thermal atomic layer deposition of molybdenum on the Mo(110) surface using sequential pulses of Mo(EtCp)2H2 and N2H4 (doses: 10 Pa for 2 s then 100 Pa for 10 s, with 5 s purges) was studied in a mean-field microkinetic model on rev-vdW-DF2 (worse than guessing on published processes) (remark: this model missed its lab check; the precursor already loosens a ligand as it lands; the model has no sink for the precursor's carbon, so any that stays limits growth; saturation is unsure, as dense layers rebuild the surface; no growth of Mo, with solid C favoured; that may be false, as this functional puts deposition too far uphill), where its net Mo GPC at 300 °C equals 0.00 atoms/nm² and its net Mo GPC at 400 °C equals 0.068 atoms/nm².
Within r2SCAN+rVV10, a shorted capacitor of tetragonal (P4mm) PbTiO3 (001) between Ir-ended IrAl(001) electrodes (17 cation planes thick, ending in PbO, CsCl-type IrAl strained to fit the film, abrupt single-domain model, planes counted from the interface that the polarization points away from) (remark: not checked against measurements; the electrode is strained by up to 8.3%) is found to have a cation–anion polar displacement along the film normal in cation plane 13 of 0.48 Å, a cation–anion polar displacement along the film normal in cation plane 14 of 0.34 Å, a cation–anion polar displacement along the film normal in cation plane 15 of 0.48 Å, a cation–anion polar displacement along the film normal in cation plane 16 of 0.35 Å and a cation–anion polar displacement along the film normal in cation plane 17 of 0.51 Å.
subsurface interstitial C under the Si-terminated tetragonal WSi2(112) surface (1.2 C atoms/nm², most stable site up to 2.15 Å deep) was studied in rev-vdW-DF2, where its C z-coordinate relative to the top atoms of the clean slab (positive towards vacuum) equals -1.08 Å, its C–Si NN distance equals 1.83 Å, its C–W NN distance equals 2.21 Å and its Bader charge on C equals -2.02 e.
Within r2SCAN+rVV10, (dimethylamino)trimethylsilane adsorbed on bare Pt(111) (1.07 nm² cell) (remark: its electronic state is in doubt) is found to have a molecular E_ads, negative for exothermic adsorption of -1.55 eV.
Within DD-r2SCAN, the boron interstitial in α-quartz silica (in its lowest form at each charge) (remark: not checked against measurements) is found to have an Ω_rel for q = -1 with E_F at the valence-band maximum of 29.6 Å^3, an Ω_rel for q = -1 with E_F at the conduction-band minimum of 9.0 Å^3, a slope of defect formation energy vs. (001) biaxial tensile strain, charge state -1, Fermi level at VBM of -147 meV/%, a minimum ∂E_form/∂ε over orientations, uniaxial tension along [100] with lateral relaxation, charge state -1, Fermi level at E_v of -103 meV/% and a max. dE_f/dε over orientations (uniaxial stress ∥ [100], tensile ε > 0, q = -1, E_F = E_VBM) of -42 meV/%.
Within r2SCAN+rVV10, MoCl5 adsorbed on a full inhibitor layer of (dimethylamino)trimethylsilane (bound by SiMe3(NMe2) → SiC5H14N* + ½ H2; 2.0 per nm²) on clean W(110) (1.48 nm² cell) (remark: not checked against measurements; the inhibitors move aside, over an unknown barrier) is found to have a molecular E_ads, negative for exothermic adsorption of -5.83 eV.
Within r²SCAN, the (110) facet of titanium nitride (space group Fm-3m) (16.5 Å slab, with a stepped cut in a cell of 4.23 × 5.98 Å, for the outermost N atom) (remark: r2SCAN probably overstates the clean faces' magnetism) is found to have a Bader effective charge Q of -1.71 e and a minimum N-Ti distance of 2.062 Å.
Within HSE06 on r2SCAN geometries, a Ga atom (bonded to 4 O; 3.47 Å from the defect) at an O vacancy (charge 0; the missing O was bonded to 3 In and 1 Ga; nearest metals Ga at 1.5 Å, In at 1.8 Å, In at 2.4 Å, In at 3.3 Å and Ga at 3.3 Å) in amorphous In-Ga-O with In:Ga = 3:1 (remark: such values missed their lab check; a learned potential made the glass) is found to have a C_Q(⁷¹Ga) of 21.3 MHz.